Simulation summary

Calculations on the tetragonal (P42/nmc) phase of ZrO2 doped with Sr on 3.12% of cation sites, with 1.56% of the O sites vacant for charge compensation (on a (111) polar-phase template at +3% epitaxial strain, in its own energetically favored orientation, one Zr31SrO63 quasirandom configuration) with r²SCAN (remark: not checked against measurements; the tetragonal cell is distorted, and is tetragonal only on average) yield a mean electronic dielectric constant of 4.89.